Computed values

low-cristobalite SiO2(101) with 4.9 NH2 per square nanometre, etch step (*O)SiF3 + HF(g) + NH3(g) → *OH + NH3(g) + SiF4(g) (HF breaking the last Si-O back bond, with NH3 as the proton's relay; once the site has reacted with 2 HF), 1.63 nm² supercell; HSE06-D3(BJ)//r2SCAN+rVV10 with a CCSD(T) cluster correction (remark: r2SCAN+rVV10 missed its lab check on barriers; the surface is metastable, as it has a lower form); E_act (from an intermediate): 0.74 eV; ΔE‡ measured from the separated reactants: -0.57 eV; backward barrier from a reaction intermediate: 0.69 eV